Computed values

dielectric-dependent PBE0 run on a-Al0.8B0.2O1.5 in contact with GaN (remark: a learned potential made the glass) finished: computed electronic band gap of the insulating layer = 7.68 eV
r2SCAN+rVV10 with HSE06 band edges run on delafossite PtCoO2(01-12)/TiO2(100) [P42/mnm] (remark: this method failed a lab check: a barrier's change between two metals on one substrate) finished: n-type barrier height = 0.498 eV, p-type barrier height = 2.88 eV
r²SCAN run on Pb on an AlGaAs2(001) substrate finished: interface energy per unit area = 0.590 J m-2
r2SCAN+rVV10 run on anti-ThCr2Si2-type La2BiO2(101) grown on rhombohedral RbLaO2(10-14) finished: closest atomic contact across the interface = 2.35 Å, interface dipole Δ = 1.87 eV
r2SCAN+rVV10 run on tetragonal MoO2(101) grown on palmierite-type Sr3V2O8(0001) finished: closest atomic contact across the interface = 2.07 Å, interface dipole Δ = 3.05 eV
r2SCAN+rVV10 run on Fm-3m NdS(100) on Cmcm BaZnOS(010) (remark: this method failed a lab check: work of separation) finished: work of separation = 0.653 J m-2
r2SCAN+rVV10 run on cation-ordered rock-salt Li3NbO4(110) grown on 2H-AgAlO2(10-10) finished: work of separation = 0.514 J m-2, closest atomic contact across the interface = 1.86 Å, interface dipole Δ = -0.573 eV
r2SCAN+rVV10 run on hexagonal CrSb(10-10) grown on tetragonal AgLaOS(001) finished: closest atomic contact across the interface = 2.69 Å, interface dipole Δ = 0.776 eV
HSE06 with spin–orbit coupling run on interface of AlGaAs (Al fraction 0.4375) with Cd0.625Mg0.375S0.5625Se0.4375, coherently strained to (110)-oriented In0.6875Al0.3125P (remark: this method failed a lab check: barrier for electrons) finished: conduction band offset E_c(second layer) − E_c(first layer) = -0.513 eV
r2SCAN+rVV10 run on orthorhombic BaSi2O5(100) grown on tetragonal SnO2(100) finished: work of separation = 0.609 J m-2, closest atomic contact across the interface = 2.21 Å, interface dipole Δ = -3.39 eV
G0W0@r2SCAN run on CaBe2As2 (#164), start: r²SCAN finished: minimum direct G0W0 band gap (r2SCAN starting point) = 2.63 eV, G₀W₀/r²SCAN gap difference E_g(direct) − E_g(fundamental) = 0.91 eV
r2SCAN+rVV10 run on tetragonal Cu2ZnSnSe4(100) grown on cubic Si(110) finished: work of separation = 1.60 J m-2, closest atomic contact across the interface = 2.28 Å, interface dipole Δ = 0.444 eV